First-principles data

Compound	Symmetry	Method	Result
YWN3	Ama2	DD-RSH-CAM	theoretical band gap 2.8 eV
V$_{3}$Ta$_{2}$TiC$_{6}$	P4mm, #99	GGA-PBEsol	formation energy -0.6 eV per atom